Simulation summary

Task: estimate the PBE result for CrSBr (space group P4_2/mmc, tetragonal).
Answer: atomic volume 22 Å3/atom

Q: What does r2SCAN give for Ti3Pb intermetallic (space group P6_3/mmc, hexagonal)?
A: The maximum local moment m_max is 1.07 μ_B, the saturation magnetization is 0.00 T, the magnitude of the spin polarisation of the Fermi-level density of states is 0.0 % and the FM stabilisation energy against the most favourable competing order is -48 meV per magnetic atom.

Task: estimate the r2SCAN result for lanthanum rhenium rhodium silicide (LaReRh2Si2) (space group Cmmm, orthorhombic) (remark: the magnetic order is undecided).
Answer: maximum local moment m_max 0.11 μ_B, saturation magnetization 0.02 T, magnitude of the spin polarisation of the Fermi-level density of states 20 % and FM stabilisation energy against the most favourable competing order 2 meV per magnetic atom

Q: What does r2SCAN+U give for barium cobalt oxide (BaCo2O4) (space group I-4, tetragonal)?
A: The atomic volume is 16 Å3/atom.